At the TASK level, B on C's site near the interface of SiO2 on 4H-SiC(11-20) (2.2 Å into the 4H-SiC from interface 1) (remark: one site in one model; shallow levels aren't counted; includes a wider rearrangement of the stack) shows an equilibrium defect charge at E_F − E_V = 0, referenced to the 4H-SiC valence band of 1 e and a stable charge q for a Fermi energy at the 4H-SiC conduction-band edge of -1 e.

According to rev-vdW-DF2 on r2SCAN+rVV10 geometries, the reaction Si-H + NH3 → Si-NH2 + H2 of one molecule with one Si-H bond in silicon-rich hydrogenated amorphous silicon nitride (SiN:H) with 13% H (modelled as Si52N56H16) (at one 1.49 Å bond picked for a low transition state, with the attacked Si bonded to 2 H and 2 N, and the leaving H to 1 Si) (remark: barely checked against measurements; the glass is a bond-switching model; other bonds change too; probably about 0.2 eV too low, to judge by coupled cluster on molecules) has an E(TS) − E(free molecule) − E(empty glass) of 0.75 eV and a reaction barrier measured from the molecule's most stable state beside the bond of 0.93 eV.